Calculated properties

| Compound | Symmetry | Method | Formation energy [eV/atom] |
|---|---|---|---|
| MnPd14Te | Amm2 | DFT (r2SCAN) | -0.12 |
| Pd3ZnAl2 | P4/mmm | DFT (r2SCAN) | -0.80 |
| La4Zn7Ge6 | C2/m | DFT (r2SCAN) | -0.56 |
| Sr3Pd6Sn2 | Im-3m | DFT (r2SCAN) | -0.67 |
| LaGa2Al2 | P4/nmm | DFT (r2SCAN) | -0.51 |
| K3U4O12 | R-3m | r²SCAN+U | -3.17 |
| La2Cu3AuAl4 | P-4m2 | DFT (r2SCAN) | -0.51 |
| BaAgBi3 | Pmn21 | r²SCAN+rVV10 | -0.40 |
| TiMnGa4 | P4/mmm | DFT (r2SCAN) | -0.22 |
| NiIr7 | Fm-3m | DFT (r2SCAN) | 0.01 |
| Na2TbWO4(PO4) | Ibca | DFT (r2SCAN) | -2.76 |
| Ra2FeTaO6 | Fm-3m | r²SCAN+U | -2.89 |